When HfTiO4 (No. 65) (constrained to the SnHfO4 lattice) is calculated with hybrid DFT (HSE06), the calculated minimum direct band gap is 3.584 eV.

When cubic FeVSb is calculated with DFT (PBEsol), the modulus of rigidity (Hill average) is 66.76 GPa, the E_VRH is 178.1 GPa, the C11 is 309.6 GPa, the C12 is 113.2 GPa and the C44 is 51.34 GPa.

We ran DFT (PBE) on SnIn6Au2 (No. 164) (P3m1-type order, 33% pairs of dissimilar atoms) (remark: doubtful: it includes the strain energy of another functional's geometry) and found that its ΔE relative to the P-3m1 ordered structure (33% unlike pairs) is 4.120 meV per atom.

We ran DFT (PBEsol) on NbGaSr2O6 (No. 123) ([100]–[001] shear strain: +2.4%) and found that its strain energy is 2.026 meV per atom and its shear stress is 2.179 GPa.

When AlBAsSb (R3m) is calculated with DFT (LDA), the mean density of states in a window of roughly ±0.2 eV centred on EF is 0.174 states/eV per atom and the Fermi-surface average of vF is 3.861 10⁵ m/s.

We ran DFT (PBEsol) on Ni4CoTi3Si4 (No. 6) and found that its formation energy per atom is -0.78 eV per atom.

We ran DFT (PBE) on AlGa2Sb3 (No. 119) ([110]–[001] shear strain: +2.25%) and found that its mean nearest-neighbour (NN) spacing is 2.684 angstrom, its smallest first-neighbour distance of antimony is 2.681 angstrom and its largest Sb–ligand distance in the first coordination shell is 2.704 angstrom.

We ran PBEsol+D3 on Mg6S5Se (P3m1) and found that its me* is 0.23 m0.

When Bi2Sn3 (No. 224) is calculated with DFT (PBE), the formation energy per atom is 0.22 eV per atom.

When CdZnTe2 (P3m1) is calculated with DFT (PBEsol), the V/N is 31.8 A^3/atom.

When FeCa3N3 (No. 176) (under biaxial strain of -0.5% in the (0001) plane) is calculated with DFT (r2SCAN), the calculated Eg is 0.00 eV.

When scandium orthoaluminate (No. 12) ((001) plane strained biaxially by +1.5%, remaining dimensions unchanged) is calculated with rigid-ion Morse (force field), the strain energy is 6.711 meV per atom and the average in-plane stress (σxx + σyy)/2 (tensile > 0) is 6.616 GPa.

When SnAu2La2As (No. 187) (under biaxial strain of -1% in the (0001) plane) is calculated with DFT (PBEsol), the mean density of states in a window of roughly ±0.2 eV centred on EF is 0.852 states/eV per atom.

We ran MACE-MPA-0 (machine-learned potential) on Ta2LiCsO6 (No. 225) and found that its compression modulus is 178 GPa.

When InCuCl4 (No. 65) (external pressure of 6 GPa) is calculated with LDA+U, the V/N is 19.3 A^3/atom.

We ran r2SCAN+rVV10 on CdNiCl4 (C2/m) (+2.4% uniaxial strain along [010]) and found that its maximum spin magnetic moment on a single atom is 1.625 Bohr magnetons.